Simulation summary

1. triclinic MgCr2P4O14 [P-1]: r²SCAN maximum atom-resolved spin moment 2.900 μ_B
2. LiAsSe2 [C2/m], started as P-1: PBEsol K0 31 GPa
3. trigonal FeNiTe2 [P-3m1]: MACE-MPA-0 (machine-learned potential) V/N 19 Å³ per atom
4. PtSSe, freestanding sheet: PBEsol density of states N(E) averaged over approximately EF ± 0.2 eV 0.819 states/eV per atom
5. monoclinic FeNi5O6 [C2/m], ε_biax = -1% in the (001) plane: SevenNet-0 (machine-learned potential) (remark: not the ground state) elastic strain energy 1.394 meV per atom, ⟨σ∥⟩ (tension positive) -2.352 GPa
6. cubic Mn [Im-3m]: PBE ρ 8.292 g/cm³, average distance from each atom to its closest neighbor 2.427 angstrom, a-axis length 2.802 angstrom, mean distance between the manganese site and the 8 closest atoms 2.427 angstrom; vs expt.: Mn (body-centred cubic): density = 7.43 g/cm³
7. tetragonal BiAlO3 [I4/mcm]: LDA calculated band gap 1.5 eV
8. trigonal MgZn7S8 [P3m1]: LDA V/N 19 Å³ per atom
9. tetragonal CoFeNi2 [P4mm], uniaxial [001] strain of +2%, laterally clamped: EAM (force field) elastic strain energy 2.628 meV per atom, σ (uniaxial, tension positive) 3.694 GPa
10. In3GaO6 [R3], -1.5% biaxial strain in the (0001) plane: PBEsol perpendicular strain ε⊥ along the (0001) normal 1.530 %
11. cubic MgO [Pm-3n]: HSE06 calculated band gap 4.4 eV; vs expt.: MgO (phase not stated): band gap = 7.8 eV (bulk value, approximate)
12. tetragonal BaIn2Si2 [P4mm]: PET-OMat-S (machine-learned potential) formation energy per atom 0.0 eV atom⁻¹